Compound; Space group; Theory; Remark; m_e* [m0]
BaSrBiAsO6; R3, no. 146; PBEsol; -; 0.37
lithium manganese gallium oxide (LiMn2GaO4); I-42m, no. 121; HISS; not the ground state; 0.37
Al2Sn3SiO11; P1, no. 1; optB88-vdW; -; 0.41
Mg4ZnS4Te; Imm2, no. 44; PBEsol; -; 0.23
Al2Si2TeS; P2/m, no. 10; rVV10; -; 0.35
manganese mercury telluride (Mn3HgTe4); P1, no. 1; r2SCAN; doubtful; 0.63
Pb2Zn4S5Se; R3m; vdW-DF-cx; -; 0.72
BaSr3Bi2In2S10; Cm, no. 8; r2SCAN; -; 0.31